First-principles data

Calculations on an ordered monolayer of the carboxylic acid C8H8O2 (R-COOH → RCOO* + H*, R = benzyl, H* on a surface anion) on bare anatase TiO2(101) (3.45 molecules per nm², 2 per cell) with rev-vdW-DF2 (remark: this kind of calculation missed its lab check) yield a coating thickness t (highest atom of the surface before coating to highest atom of the monolayer, H ignored) of 5.8 Å.